ordered Ni$_5$Si$_{0.5}$Ge$_{0.5}$ (P$\bar{1}$)
functional: PBEsol
average bond length from Ge to its 12 closest atoms: 2.476 angstrom

ordered Co$_3$Ga$_2$Sn$_{1.5}$Ge$_{0.5}$ (C2)
functional: r2SCAN
average bond length from Ge to its 12 closest atoms: 2.707 angstrom
average bond length from Sn to its 12 closest atoms: 2.770 angstrom

Ti$_3$Rh$_6$Sn$_2$Ge (Immm)
functional: r2SCAN
average bond length from Ge to its 12 closest atoms: 2.712 angstrom